Relaxed structures from a DFT study of Au on Ga's site in Ga3AlP4 (P-43m)

They can include metastable forms and reference structures, such as a clean host or a free molecule. Learned potentials proposed many of the starting structures, and made any amorphous part.

A periodic cell (Al6AuGa17P24), relaxed in DD-RSH-CAM:
48
Lattice="-5.4595 -5.4595 5.4595 -5.4595 5.4595 5.4595 -5.4595 0 -10.9189" pbc="T T T"
P -6.806 -1.306 -9.537
Ga -8.173 0.086 -8.18
P -9.502 -1.345 -6.826
P -6.919 1.489 -6.722
Ga -8.063 -2.719 -5.553
Al -5.454 0.084 -5.479
Al -10.919 -5.377 -5.44
Al -10.929 -0.077 -5.442
Ga -8.311 2.745 -5.369
P -9.455 -3.974 -4.198
P -6.776 -1.341 -4.129
P -4.084 1.365 -4.071
P -9.61 1.297 -4.044
Ga -5.506 2.724 -2.754
Au -10.915 -2.751 -2.729
Ga -13.63 -0.08 -2.744
Ga -8.204 -0.084 -2.72
Ga -2.726 -0.024 -2.729
Ga -10.916 2.745 -2.731
P -12.221 1.298 -1.417
P -6.852 1.341 -1.378
P -9.568 4.153 -1.382
P -9.47 -1.482 -1.264
P -4.091 -1.369 -1.344
Al -10.906 -0.074 -0.014
Al -5.475 -0.002 -0.002
Ga -8.207 2.745 -0.029
Ga -8.095 -2.761 0.092
P -9.56 1.347 1.329
P -6.821 4.089 1.347
P -6.775 -1.355 1.415
P -12.332 -1.346 1.37
P -4.13 1.368 1.351
Ga -8.189 0.012 2.73
Ga -13.659 0.087 2.72
Ga -10.896 2.732 2.719
Ga -5.478 2.73 2.743
Ga -5.41 -2.732 2.752
P -9.603 -1.357 4.046
P -6.828 -4.092 4.073
P -6.814 1.343 4.131
P -12.245 1.368 4.109
P -4.139 4.12 4.125
Ga -8.279 -2.761 5.368
Al -10.901 -0.001 5.463
Ga -8.165 2.745 5.488
P -6.908 -1.485 6.731
P -9.524 1.345 6.837

A periodic cell (Al6AuGa17P24, charge +1, net moment 1 μB), relaxed in DD-RSH-CAM with forces of up to 0.11 eV/Å left:
48
Lattice="-5.4595 -5.4595 5.4595 -5.4595 5.4595 5.4595 -5.4595 0 -10.9189" pbc="T T T"
P -6.811 -1.306 -9.548
P -9.529 -1.343 -6.846
P -6.955 1.477 -6.697
Ga -8.064 -2.686 -5.58
Al -10.898 -0.041 -5.452
Al -5.447 0.073 -5.476
Ga -8.313 2.78 -5.352
P -9.419 -3.99 -4.229
P -6.786 -1.339 -4.132
P -4.093 1.37 -4.077
P -9.61 1.332 -4.05
Ga -8.197 -0.046 -2.758
Au -10.914 -2.92 -2.738
Ga -13.645 -0.041 -2.713
Ga -2.728 -0.015 -2.732
Ga -5.478 2.727 -2.728
Ga -10.918 2.767 -2.735
P -4.092 -1.368 -1.358
P -12.225 1.332 -1.421
P -6.855 1.345 -1.379
P -9.566 4.154 -1.38
P -9.534 -1.428 -1.33
Ga -8.147 -2.775 0.035
Al -10.943 -0.037 -0.009
Al -5.474 -0.003 -0.018
Ga -8.205 2.747 -0.028
P -9.556 1.347 1.327
P -6.816 -1.352 1.365
P -12.307 -1.347 1.384
P -4.134 1.364 1.351
P -6.825 4.091 1.352
Ga -5.438 -2.726 2.719
Ga -8.192 0.007 2.726
Ga -13.648 0.068 2.731
Ga -2.723 0.071 2.72
Ga -10.9 2.734 2.713
Ga -5.479 2.731 2.739
P -6.822 -4.085 4.069
P -9.566 -1.356 4.088
P -6.821 1.342 4.126
P -12.246 1.368 4.102
P -4.138 4.122 4.12
Ga -8.232 -2.776 5.415
Al -5.47 -5.386 5.466
Al -10.907 -0.002 5.469
Ga -8.172 2.746 5.477
P -6.857 -1.429 6.79
P -9.528 1.349 6.829

A periodic cell (Al6AuGa17P24, charge -1, net moment 1 μB), relaxed in HSE06:
48
Lattice="-5.4595 -5.4595 5.4595 -5.4595 5.4595 5.4595 -5.4595 0 -10.9189" pbc="T T T"
P -6.832 -1.37 -9.541
P -6.888 1.304 -6.855
P -9.602 -1.407 -6.773
Al -5.473 0.006 -5.505
Ga -8.178 2.699 -5.504
Al -10.9 -5.454 -5.418
Ga -8.189 -2.764 -5.42
Al -10.936 -0.006 -5.41
P -9.483 -4.164 -4.077
P -6.813 -1.352 -4.102
P -9.548 1.38 -4.097
Au -10.908 -2.747 -2.737
Ga -5.462 -2.721 -2.741
Ga -2.729 0.017 -2.736
Ga -8.144 0.05 -2.735
Ga -10.913 2.722 -2.729
P -4.096 -1.354 -1.375
P -9.498 -1.291 -1.413
P -12.28 1.383 -1.369
P -6.775 1.401 -1.368
P -9.535 4.094 -1.38
Ga -8.196 -2.706 -0.061
Al -10.89 0.006 -0.049
Al -5.456 0.004 0.003
Ga -8.183 2.736 -0.004
P -9.537 -4.097 1.323
P -12.223 -1.404 1.309
P -6.839 -1.359 1.36
P -4.1 1.347 1.38
P -9.552 1.373 1.361
P -6.818 4.1 1.372
Ga -10.867 -2.724 2.706
Ga -13.589 -0.058 2.683
Ga -8.186 0.016 2.732
Ga -5.453 2.728 2.736
Ga -5.504 -2.724 2.752
Ga -2.78 -0.059 2.769
P -6.836 -4.097 4.128
P -9.534 -1.356 4.106
P -12.273 1.352 4.073
P -6.82 1.37 4.109
P -4.112 4.097 4.104
Ga -8.176 -2.709 5.517
Al -10.921 0.009 5.458
Ga -8.194 2.74 5.463
P -9.595 1.403 6.828
P -6.88 -1.299 6.881
Ga -8.236 0.047 8.204

A periodic cell (Al6AuGa17P24, charge -1, net moment 1 μB), relaxed in DD-RSH-CAM:
48
Lattice="-5.4595 -5.4595 5.4595 -5.4595 5.4595 5.4595 -5.4595 0 -10.9189" pbc="T T T"
P -6.828 -1.366 -9.546
P -6.886 1.299 -6.848
Al -5.476 0.004 -5.503
Ga -8.176 2.699 -5.503
Al -10.897 -5.456 -5.42
Ga -8.191 -2.763 -5.421
Al -10.933 -0.002 -5.412
P -9.485 -4.168 -4.084
P -6.812 -1.351 -4.103
P -9.551 1.38 -4.101
P -12.333 -1.289 -4.042
Au -10.909 -2.747 -2.738
Ga -5.464 -2.722 -2.739
Ga -2.729 0.016 -2.736
Ga -8.143 0.052 -2.738
Ga -10.913 2.723 -2.729
P -4.099 -1.352 -1.372
P -9.504 -1.283 -1.41
P -12.277 1.383 -1.365
P -6.772 1.399 -1.364
P -9.539 4.098 -1.375
Ga -8.201 -2.708 -0.064
Al -10.893 0.008 -0.046
Al -5.457 0.003 0.003
Ga -8.184 2.736 -0.004
P -9.541 -4.102 1.32
P -12.219 -1.401 1.308
P -6.839 -1.357 1.354
P -4.101 1.342 1.377
P -9.556 1.37 1.36
P -6.814 4.102 1.369
Ga -10.864 -2.724 2.708
Ga -13.591 -0.06 2.682
Ga -8.186 0.016 2.732
Ga -5.451 2.728 2.734
Ga -5.507 -2.724 2.751
Ga -2.778 -0.061 2.77
P -6.833 -4.103 4.131
P -9.534 -1.354 4.112
P -4.148 -1.405 4.147
P -12.272 1.347 4.076
P -6.816 1.368 4.11
P -4.113 4.098 4.105
Ga -8.172 -2.711 5.52
Al -10.92 0.008 5.458
Ga -8.193 2.74 5.463
P -9.599 1.4 6.824
Ga -8.235 0.05 8.207
